DFT results

WC gives B2 PdCu a D(E) averaged from about 0.4 eV below to about 0.4 eV above E_F of 1.155 states/eV per atom.

DFT-r2SCAN predicts that Y4SeS2 [R-3m] has a D(E) averaged from about 0.2 eV below to about 0.2 eV above E_F of 0.481 states/eV per atom.

DFT-r2SCAN predicts that P substituting for Ge (6-fold site) in titanite-type CaGe2O5 [C2/c] (1 in 8) has an a-axis length of 6.522 Å, a lattice parameter b of 8.792 Å, a length of lattice vector c of 6.887 Å, a ⟨d⟩ from the doped site to its 6 NNs of 1.754 Å and a volumetric strain based on volume per atom of -0.692 %.

DFT-r2SCAN gives C15 ZrFe2 [Fd-3m] an a-axis length of 7.091 Å. When it is measured, a = 7.04 Å (MgCu2 type (C15)).

DFT-HSE06 predicts that a neutral Sr vacancy (12-fold site) in Ba5Sr5Mg2 [C2/m] (36-atom cell, from the pure elements) (remark: doubtful: it includes the strain energy of another functional's geometry) has an E_form of 0.93 eV.

PET-OMAD-S (machine-learned potential) gives In3Bi3SeS7 [Cm] a mean atomic volume of 26.7 Å^3/atom.

HSEsol predicts that the (110) surface of Ti5Rh4Pt [P4/mmm] (6.1 Å film) has a D(E) averaged from about 0.2 eV below to about 0.2 eV above E_F of 0.471 states/eV per atom.

rVV10 predicts that a sheet of MgS2C2O6F6 [R-3] (1 layer) has a formation energy per atom of -1.68 eV/atom.

DFT-r2SCAN gives the MgTi4N5 (001) surface [Immm] (14.9 Å thick layer) a mean nearest-neighbor separation of 2.062 Å, a slab thickness between the outermost nuclei of 13.43 Å and a shortest interatomic distance of 1.955 Å.

r2SCAN+D3(BJ) predicts that the Ti2AlO5 (001) surface [Cmcm] (19.3 Å thick layer) has a specific surface energy of 1.87 J/m2.

DFT-PBEsol predicts that Cd3STe2 [P3m1] has a mean atomic volume of 30.8 Å^3/atom.

r2SCAN+SOC gives SrRh2SiGe [P4/nmm] (remark: doubtful: it includes the strain energy of another functional's geometry) a formation energy per atom of -0.83 eV/atom.

HSE06+D3(BJ) gives Bi substituting for Te (site 3 of 3) in HfZr2Se3Te3 [P3m1] (1 in 12) a D(E) averaged from about 0.4 eV below to about 0.4 eV above E_F of 0.204 states/eV per atom.

vdW-DF-C09 gives a substitutional Na impurity at the Si site (NaSi) in BaSi2 (barium disilicide) [P4_332] (1 out of 16) (remark: doubtful: it includes the strain energy of another functional's geometry) a substitution energy of 1.25 eV.

DFT-HSE06 gives a substitutional Ti impurity at the Ta site (TiTa) in Ta4AlGe [P4/mcc] (1 out of 16) a substitution energy of -0.28 eV.

DFT-PBEsol predicts that the BaCuMnSe3 (110) surface [Cmcm] (11.4 Å thick layer) has a total magnetic moment per atom of 0.67 Bohr magnetons per atom.

DFT-PBEsol predicts that the (100) surface of BaAg2HfSe4 [I222] (10.0 Å film) has an ionisation energy of 5.56 eV.

DFT-r2SCAN predicts that the SrRuSn3 (100) surface [I4mm] (7.2 Å thick layer) has a WF of 3.94 eV.

DFT-r2SCAN gives TiAg2 [P6/mmm] a D(E) averaged from about 0.2 eV below to about 0.2 eV above E_F of 0.796 states/eV per atom and an average Fermi velocity of 4.042 10⁵ m/s.

DFT-r2SCAN gives the (001) facet of michenerite (PdBiTe) (6.6 Å thick layer) a mean nearest-neighbor separation of 2.685 Å, a slab thickness between the outermost nuclei of 5.835 Å and a shortest interatomic distance of 2.604 Å.

OFR2 predicts that a 2D sheet of Ge4SSe2Te [Pm] (N = 3 layers) (remark: doubtful) has an electron affinity (EA) of 3.48 eV.

DFT-HSE06 gives a neutral Pd-on-Pt antisite defect (PdPt) (site 4 of 4) in Pt9Pd2Sb [P4/mmm] (24 atoms per supercell) a D(E) averaged from about 0.4 eV below to about 0.4 eV above E_F of 0.859 states/eV per atom.

HSE12s gives a substitutional Br impurity at the Se site (BrSe) (site 1 of 2) in Pd3NiSe6 [R3] (1 out of 24) (remark: doubtful) a D(E) averaged from about 0.4 eV below to about 0.4 eV above E_F of 0.357 states/eV per atom.

DFT-HSE06 gives the (10-10) surface of Cs4RbCuSb2 [R-3m] (9.1 Å film) (remark: doubtful: the gap is so narrow that the bands may be crossed or inverted) a calculated band-gap energy of 0.13 eV.